Calculated properties

When the trigonal InSiTe3(0001)/orthorhombic Y3TaO7(110) heterointerface is calculated with r2SCAN+rVV10 with HSE06 band edges, the hole barrier from InSiTe3 into Y3TaO7 is 1.92 eV and the electron barrier from Y3TaO7 into InSiTe3 is -2.28 eV.